Computed values

Within TASK, an O vacancy next to 2 substitutional N on 2 neighboring O sites, near the interface of amorphous SiO2 on amorphous InGaZnO4 (0.8 Å into the amorphous InGaZnO4 from interface 1) (remark: one site in one model; shallow levels aren't counted; includes a wider rearrangement of the stack) is found to have an equilibrium charge state for EF = E_VBM of a-InGaZnO4 of 4 e and a stable defect charge for the Fermi level at the bottom of the conduction band of amorphous InGaZnO4 of 0.00 e.